DFT results

formula & space group & case & method & remark & surface energy σ [J/m^2] \\
\hline
ZrMgN2 & P3m1 & (11-20)-oriented surface & r2SCAN meta-GGA & - & 1.94 \\
NbTa4Ge3 & I4/mcm & (211)-oriented surface & r2SCAN meta-GGA & - & 2.09 \\
Ga7BiSe20 & Cm & (010)-oriented surface & r2SCAN+rVV10 & - & 0.38 \\
Pt7NiCa8F48 & R-3 & (0001)-oriented surface, NSP calculation & r2SCAN meta-GGA & may be polar & 0.82 \\
Al2Cd3Ge3O12 garnet & - & (100)-oriented surface & r2SCAN+rVV10 & may be polar & 1.74 \\
La7InTa8O8N16 & Cm & (2-10) surface & r2SCAN meta-GGA & may be polar & 1.48 \\
Cd3AgSc4 & P4/mmm & (111)-oriented surface & r2SCAN meta-GGA & - & 1.33 \\
RhMoP & Pnma & (111)-oriented surface & r2SCAN meta-GGA & - & 2.24 \\